DFT results

NbSi4C5 (R3m)
functional: PBEsol
near-Fermi-level density of states (DOS, window half-width ≈ 0.2 eV): 0.254 states/eV per atom

TaVS5 (Pm)
functional: r2SCAN
near-Fermi-level density of states (DOS, window half-width ≈ 0.2 eV): 0.402 states/eV per atom

Pb2TiTaO6 (Fm-3m), at 4 GPa
functional: r2SCAN
near-Fermi-level density of states (DOS, window half-width ≈ 0.2 eV): 0.286 states/eV per atom

NbCrC (P4/nmm)
functional: WC
near-Fermi-level density of states (DOS, window half-width ≈ 0.2 eV): 0.565 states/eV per atom

CoPtAl5 (Cm)
functional: r2SCAN
near-Fermi-level density of states (DOS, window half-width ≈ 0.2 eV): 0.351 states/eV per atom

dhcp Pd
functional: revPBE+SOC
near-Fermi-level density of states (DOS, window half-width ≈ 0.2 eV): 2.166 states/eV per atom
average band velocity magnitude at EF: 2.235 10⁵ m/s

SrTl2 (P63/mmc), using the BaTl2 cell parameters
functional: PBE
near-Fermi-level density of states (DOS, window half-width ≈ 0.2 eV): 0.338 states/eV per atom

NiCuSe2S2 (P2/m), under uniaxial strain of +1% in the [001] direction
functional: PBEsol
near-Fermi-level density of states (DOS, window half-width ≈ 0.2 eV): 0.543 states/eV per atom
total energy per atom referenced to zero strain: 0.317 meV/atom
stress along the uniaxial loading direction (positive for tension): 0.667 GPa

Ti3Ni3GeSi2 (P-62m)
functional: PBEsol
near-Fermi-level density of states (DOS, window half-width ≈ 0.2 eV): 0.617 states/eV per atom

D022 TaAl3
functional: PBE
near-Fermi-level density of states (DOS, window half-width ≈ 0.2 eV): 0.154 states/eV per atom
average band velocity magnitude at EF: 3.428 10⁵ m/s

GaVS4 (Cmmm)
functional: r2SCAN
remark: doubtful
near-Fermi-level density of states (DOS, window half-width ≈ 0.2 eV): 0.332 states/eV per atom

AgCu3Ni2Sn2 (Pm), (001) biaxial strain, ε∥ = +2%, ε⊥ = 0
functional: PBE
near-Fermi-level density of states (DOS, window half-width ≈ 0.2 eV): 0.450 states/eV per atom

IrCoSi4 (R-3m)
functional: PBEsol
near-Fermi-level density of states (DOS, window half-width ≈ 0.2 eV): 0.339 states/eV per atom

MgNiH2 (P4/mmm), +2% biaxial strain in the (001) plane
functional: PBEsol
near-Fermi-level density of states (DOS, window half-width ≈ 0.2 eV): 0.176 states/eV per atom
average band velocity magnitude at EF: 7.814 10⁵ m/s

PtReS4 (P2/m)
functional: LDA (VWN)
near-Fermi-level density of states (DOS, window half-width ≈ 0.2 eV): 0.552 states/eV per atom

TiGeSi (C2/c)
functional: PBE
near-Fermi-level density of states (DOS, window half-width ≈ 0.2 eV): 0.376 states/eV per atom